the gas-phase dissociation InMe2(NHMe)⁺ → InMe2⁺ + NHMe / ωB97M-V//ωB97X-D3(BJ) (remark: not checked against measurements) / dissociation energy D_0 1.39 eV
reaction Al(acac)(CH3)* → Al(CH3)* + acac* on Co(0001), acac: acetylacetonate / harmonic transition-state theory on r²SCAN+rVV10//rev-vdW-DF2 (remark: the same calculation in rev-vdW-DF2 missed its lab check on barriers) / log10(k_1/s⁻¹), forward step, T = 200 °C 4.0 / log10(k_1/s⁻¹), forward step, T = 300 °C 5.6 / log10(k_1/s⁻¹), forward step, T = 400 °C 6.8 / log10 of the reverse reaction rate per site in s⁻¹ at unit coverages and 300 °C 9.4